Calculated properties

| formula | system | theory | shortest distance from the molecule's O to the surface's Ru [Å] | maximum fractional increase in the molecule's O-H bond length upon adsorption [%] | Bader charge of the adsorbate [e] |
|---|---|---|---|---|---|
| clean Ru(0001) surface | pivalic acid adsorbed, A = 1.01 nm² per cell | r2SCAN+rVV10 | 2.13 | 4 | -0.05 |